First-principles data

compound, space group, case, functional, "O surface-atom displacement along the outward normal, referenced to the slab center [Å]"
NaAl5Ti2O12, Pbam, "(100) surface plane, terminated by O over Ti, Al and 2 O", r2SCAN, 0.21